Computed values

At the RPBE level, the Σ3 (112)[1-10] symmetric tilt grain boundary in bcc Mo (pulled along its normal at 0 K with the lateral lattice held, 20-site bicrystal 2.7 Å across at its narrowest with boundaries 13 Å apart, 450 eV cutoff, strain counted from the clean bicrystal's length, tension positive) shows a normal stress at 18% elongation of 34.8 GPa and a normal stress at 21% elongation of 36.7 GPa.
At the r2SCAN meta-GGA level, the Σ = 3 (111) symmetric tilt boundary about [1-10] in bcc tungsten decorated with interstitial carbon (0 K tensile test normal to the GB at fixed cross section, one C solute per 0.17 nm² of GB, bicrystal model with 30 sites, 4.5 Å smallest width and 14 Å GB spacing, elongation relative to the clean bicrystal, tension positive) (remark: a rearranged structure's, as it has already given way in part) shows a normal stress at 15% elongation of 35.8 GPa, a normal stress at 18% elongation of 39.9 GPa, a normal stress at 21% elongation of 43.4 GPa, a normal stress at 24% elongation of 46.1 GPa and a normal stress at 25.5% elongation of 47.2 GPa.
At the RPBE level, the Σ5 (210)[001] symmetric tilt grain boundary in fcc Al (32-site bicrystal, 4.0 Å wide at its narrowest, GBs every 15 Å, 450 eV basis cutoff, strained along the GB normal at 0 K with lateral lattice constants fixed, ε = 0 at the pristine bicrystal length, positive = tensile) (remark: not fully relaxed) shows a normal stress at 24% elongation of 6.2 GPa.
According to r2SCAN meta-GGA, the Σ5 (210)[001] symmetric tilt grain boundary in fcc Cu (pulled along its normal at 0 K with the lateral lattice held, 30-site bicrystal 3.6 Å across at its narrowest with boundaries 12 Å apart, 520 eV cutoff, strain counted from the clean bicrystal's length, tension positive) (remark: not fully relaxed) has a normal stress at 18.75% elongation of 12.2 GPa, a normal stress at 19.5% elongation of 12.2 GPa and a normal stress at 21% elongation of 13.0 GPa.